Pt(MeCp)Me3 adsorbed on fluorinated monoclinic HfO2(-111), with 18.3 F per nm², coverage 0.76 per nm², intact | r2SCAN+rVV10 (remark: the surface is metastable, as it has a lower form; a bond of the surface opens) | shortest bond from adsorbate H to surface Hf: 2.52 Å | largest change in Pt-C bond length on adsorption: -0.056 Å | largest change in C-H bond length on adsorption: 0.014 Å | largest change in C-C bond length on adsorption: 0.010 Å
silanol-terminated SiO2 (α-cristobalite, (101) face) with 4.9 single ≡Si–OH sites per nm², N atom (in C4H15HfN2O3Si; bonded to 2 C and Si) of the adsorbed product of the step Hf-O-H* + SiH(NMe2)3 → Hf-O-SiH(NMe2)2* + HNMe2 (earlier: HfCl4 binds at O-H and loses Cl as HCl, then H2O replaces the grafted group's Cl with OH, releasing HCl (three times)), surface coverage 0.61 nm⁻² | HSE06 ΔSCF on r2SCAN+rVV10 geometries (remark: not checked against measurements; the product may have lower forms) | core-level N 1s binding-energy shift (relative to N bonded to 2 C and Si in gaseous SiH(NMe2)3): 0.54 eV